Simulation summary

compound  symmetry  system  functional  result
rhombohedral BiSbSe<sub>3</sub>  R3m, rhombohedral  2D slab, 2 ML  r2SCAN+D3(BJ)  computed minimum direct energy gap 0.573 eV
Cl$_6$K$_5$Rb  C2/m, No. 12  (010) facet, 6.7 Å film  DFT-PBEsol  computed bandgap 4.1 eV